Calculated properties

HSE06 run on Pb3SnO5 (P21) finished: calculated bandgap energy = 3.28 eV
PBE0 run on tetragonal Ba8Sr23CaO32 (P4/mmm, No. 123) finished: calculated bandgap energy = 4.64 eV